DFT results

We ran PBEsol on a nanosheet of Hf₂VSe₆ (+2.4% in-plane biaxial strain) and found that its workfunction is 5.55 eV.
We ran PBE on Ni₃Cu₃Sn₂ [Pm, No. 6] (sheared by +4.5% between the [010] and [001] axes) and found that its density of states N(E) averaged over approximately E_F ± 0.2 eV is 0.490 states/eV per atom.